Calculated properties

r2SCAN run on hexagonal Bi2Ge3O9 (#176) finished: rms vibrational amplitude of bismuth along a single axis at T = 298 K = 0.091 angstrom, rms vibrational amplitude of germanium along a single axis at T = 298 K = 0.079 angstrom, rms vibrational amplitude of oxygen along a single axis at T = 298 K = 0.126 angstrom
r2SCAN run on orthorhombic Mg3CrN4 (#31) finished: rms vibrational amplitude of magnesium along a single axis at T = 298 K = 0.080 angstrom, rms vibrational amplitude of chromium along a single axis at T = 298 K = 0.058 angstrom, rms vibrational amplitude of nitrogen along a single axis at T = 298 K = 0.077 angstrom